According to r2SCAN+rVV10, the band of the Si-O stretch of OH bonded to Si (mixed with the motion of the slab's own bonds; the lower in wavenumber of 2 such; 2 modes per cell) at the reacting site after the step O-H* + O-HfBr3* → (O)2HfBr2* + HBr (earlier: HfBr4 binds at O-H and loses Br as HBr) on amorphous SiO₂ with 4.1 OH/nm² (1.5 nm² surface cell) (remark: one small patch, and a learned potential made the glass; the product may have lower forms) has a mean length of the stretching bonds of 1.618 Å, a Cartesian force constant between the bond's two atoms (along the bond) of 28.6 eV/Å² and a share of the named motion in the band of 69 %.
At the PBEsol level, the band of the Si-H stretch of SiH2 bonded to two O (the lower in wavenumber of 2 such; one mode per cell) at the reacting site after the step O-H* + O-SiH3* → (O)2SiH2* + H2 (earlier: SiH3(NiPr2) binds at O-H and loses NiPr2 as HNiPr2) on amorphous InGaZnO₄ with 6.9 OH/nm² (1.2 nm² surface cell) (remark: one small patch, and a learned potential made the glass; the product may have lower forms) shows a mean length of the stretching bonds of 1.515 Å.
According to rev-vdW-DF2, the band of the antisymmetric Hf-O stretch of O bonded to three Hf (mixed with the skeletal bend at Hf bonded to six O; skeletal bend at Hf bonded to seven O; the higher in wavenumber of 2 such; one mode per cell) at the reacting site before the step O-H* + O-HfCl3* → (O)2HfCl2* + HCl (earlier: HfCl4 binds at O-H and loses Cl as HCl; one surface proton had also moved) on hydroxylated (001)-oriented monoclinic HfO₂ surface with 7.6 × 10¹⁴ bridging OH/cm² (1.1 nm² surface cell) has a mean length of the stretching bonds of 2.108 Å.
According to PBEsol, the band of the C-C stretch of CH bonded to two C and Ru (mixed with the bend of CH bonded to two C and Ru; the highest in wavenumber of 3 such; 3 modes per cell) at the reacting site after the step RuCp2 → C10H9Ru* + H* (RuCp2 dissociates at a C-H bond of a ring) on Ru(0001), with a quarter layer of O in hcp hollows (2×2) (1.0 nm² cell) (remark: the product may have lower forms) has a mean length of the stretching bonds of 1.433 Å.
At the PBEsol level, the band of the antisymmetric C-H stretch of CH3 bonded to O (2 modes per cell) at the reacting site before the step OMe* + H* → MeOH (earlier: MeOH dissociates at a bond to H) on pristine Mo(110) (1.1 nm² surface cell) shows a mean length of the stretching bonds of 1.103 Å.
According to rev-vdW-DF2, the band of the antisymmetric Si-C stretch of CH3 bonded to Si (mixed with the Al-O stretch of OH bonded to two Al; 2 modes per cell) at the reacting site before the step O-SiMe3* + Al2Me6 → O-Al2Me5* + SiMe4 (earlier: SiMe3(NMe2) binds at O-H and loses NMe2 as HNMe2) on hydroxyl-terminated α-Al₂O₃(0001) (15.3 μ-OH/nm²) (1.4 nm² surface cell) has a mean length of the stretching bonds of 1.893 Å.
At the r2SCAN+rVV10 level, the band of the antisymmetric Ge-H stretch of GeH3 bonded to Si (2 modes per cell) at the reacting site after the step Ge2H6(g) → GeH3* + GeH3* (at two top atoms that face each other across a trough (bare Si and bare Si)) on otherwise H-terminated Si(110) (1.3 nm² surface cell) (remark: the product may have lower forms) shows a mean length of the stretching bonds of 1.525 Å and a Cartesian force constant between the bond's two atoms (along the bond) of 16.0 eV/Å².